{"formula": "AgTiF6", "sg": "P-1", "xc": "DFT-HSE06", "calculated band gap [eV]": 2.95}